crystal & system & functional & E$_{vac}$ − E$_F$ [eV] \\
\hline
ScSnSr & (100) slab, film thickness ~7 Å, plane indexed on the ordered lattice & r2SCAN meta-GGA & 3.22 \\